DFT results

With PBEsol ΔSCF on r2SCAN+rVV10 geometries, we obtain for a surface Zr atom (bonded to 6 O and H; 1.4 Å below the adsorbate-free surface's top heavy atom; one of 3 alike) beside intact adsorbed Si2H6 on pristine (-111) facet of m-ZrO2 (adsorption density 0.75 nm⁻²) (remark: its lab check passed, but had no case like this; its calibration, in a metal, may not carry over; at best metastable, as a reacted form is lower; less sure, as electrons probably drifted into a level that the hole pulls down; less sure for a transition metal in a compound) a binding energy E_b of the zirconium 3d5/2 level with respect to the vacuum level of the surface without adsorbates (calibrated to one measured line) of 186.32 eV.